| formula | space group | functional | D(EF) [per eV per atom] |
|---|---|---|---|
| Rh5Ga2Sb | Pbam | r²SCAN | 0.70 |
| Al2Pd4Mg3 | P-3m1 | r²SCAN | 0.35 |
| Nb2Te2S | P21/m | r²SCAN | 0.37 |
| Au3Pd4Mg2 | C2/m | r²SCAN | 0.27 |
| GaAuAgMn | P-4m2 | r²SCAN | 0.25 |
| GaNiNd | Pnma | r²SCAN | 0.63 |
| La4Ca2As3N2 | I4/mmm | r2SCAN+rVV10 | 0.25 |
| Ho3Ir | Pnma | r²SCAN | 0.85 |
| ThMn12-type Fe12Y | - | r²SCAN | 0.63 |
| In3IrSr3Ge2 | P-62m | r²SCAN | 0.70 |
| Sc4CSb2 | I4/mmm | r²SCAN | 0.70 |
| Pt2ZrCa | P4/mmm | r²SCAN | 0.57 |
| Ga6IrY2 | C2/m | r²SCAN | 0.41 |
| Zn6CuRu | Cmmm | r²SCAN | 0.38 |
| Ce4GePo3 | I4/mmm | r2SCAN+rVV10 | 0.71 |
| ZnCu4Ti | Pmmm | r²SCAN | 0.47 |